Calculated properties

Task: estimate the r²SCAN result for Co at the coincidence-site interface formed by Mo(110) and 3C-SiC(111) with Si termination (lowest-energy site, one solute atom per 0.84 nm², 6:5 surface unit cell match, twist angle 19.5°, SiC strain 2.3% and 0.2%) (remark: an idealized interface, with no sites tried inside the SiC).
Answer: shortest Co-Mo distance from the solute 2.39 Å, Co solute charge from Bader analysis -0.46 e, Hirshfeld spin moment of the Co solute 1.55 μ_B and volume of the Voronoi polyhedron around the Co solute 14.9 Å³